[DFT-PBEsol] cubic Al12 W1 (space group Im-3), (0 0 1) facet, 7.6 Å film: work function = 3.91 eV
[DFT-PBE] monoclinic C6 Nb1 Ti2 W3 (space group C2/m), (0 1 0) facet, 13.8 Å film: work function = 4.28 eV
[DFT-PBE] C1 Ca1 O1, (100) film, about 9 Å thick, with Ge for the outermost C: work function = 3.99 eV
[DFT-PBEsol] hexagonal Fe1 Li1 N1 (space group P6_3mc), (11-20) facet, 5.9 Å film (remark: doubtful): work function = 3.25 eV
[DFT-PBEsol] tetragonal As2 Ba1 Cr2 (space group I4/mmm), (1 0 1) facet, 3.8 Å film (remark: not the ground state): work function = 3.90 eV
[DFT-PBEsol] Cu2HfP2 (space group P-3m1), (0001) surface, 12.1 Å film: work function = 4.56 eV
[revPBE] orthorhombic ordered Mg0.25Cd0.25Zn0.5O (space group Amm2), (0 1 0) facet, 8.0 Å film: work function = 4.82 eV
[DFT-r2SCAN] In2AlP3 (space group P-3m1), (10-10) surface, 9.9 Å film: work function = 4.54 eV
[WC] Pt2Si (space group I4/mmm), (100) surface, 9.9 Å film: work function = 5.23 eV [expt.: Pt2Si (I4/mmm): work function = 5.6 eV]
[optB88-vdW] CaAgZn (space group C2/m), (001) surface, 21.1 Å film: work function = 2.31 eV
[MS2] orthorhombic Ge1 Pd1 Pt1 Si1 (space group Pmc2_1), (0 1 0) facet, 12.2 Å film: work function = 4.31 eV
[DFT-PBEsol] CoAl7 (space group P2/m), (110) surface, 7.2 Å film: work function = 4.08 eV
[DFT-r2SCAN] trigonal Ag1 Al3 Cu1 (space group P3m1), (11-20) facet, 6.3 Å film: work function = 4.58 eV
[DFT (LDA)] SnGeBi4Te8 (space group Cm), sheet, 2 layers (remark: doubtful): work function = 5.34 eV
[DFT (LDA)] trigonal ordered Sn0.25Si0.75C (space group P3m1), (11-20) facet, 4.8 Å film: work function = 5.11 eV
[AM05] In1 P1, (110) film, about 8 Å thick: work function = 4.65 eV